Simulation summary

zinc blende GeSi in No. 216, rhodium at the silicon position, ordered structure, neutral charge state with 1 unpaired electron; GGA-PBEsol (remark: rough, as its electronic state depends on the k-points); distance between Rh and its nearest Ge neighbour: 2.36 Å; Rh–Ge stretching force constant for the nearest Ge atom: 9.5 eV/Å²; 2nd to 4th shortest Rh–Ge interatomic distance: 2.37 Å; k_stretch(Rh–Ge) for the 2nd–4th closest Ge atoms to Rh: 8.4 eV/Å²